{"compound": "zirconium(IV) silicate", "space_group": "I4_1/amd", "system": "C(O)", "method": "DD-RSH-CAM", "remark": "this charge state isn't settled", "nearest-neighbour C–O distance, charge state +6 [Å]": 1.21, "off-center displacement of C (charge state +6) [Å]": 1.97, "nearest-neighbour C–O distance, charge state +4 [Å]": 1.12, "off-center displacement of C (charge state +4) [Å]": 1.04, "nearest-neighbour C–Si distance, charge state 0 [Å]": 1.80, "off-center displacement of C (charge state 0) [Å]": 0.19}
{"compound": "monoclinic hafnium(IV) oxide", "system": "C(O), on the 4e site with 3 Hf + 1 O neighbours at a mean 2.19 Å", "method": "r²SCAN", "remark": "this charge state isn't settled", "nearest-neighbour C–O distance, charge state +6 [Å]": 1.28, "off-center displacement of C (charge state +6) [Å]": 2.42}
{"compound": "alpha-NbO2", "space_group": "I41/a", "system": "interstitial C", "method": "r²SCAN", "remark": "this charge state isn't settled", "nearest-neighbour C–O distance, charge state +6 [Å]": 1.46, "nearest-neighbour C–O distance, charge state +4 [Å]": 1.47, "nearest-neighbour C–O distance, charge state +2 [Å]": 1.45, "nearest-neighbour C–Nb distance, charge state 0 [Å]": 2.11}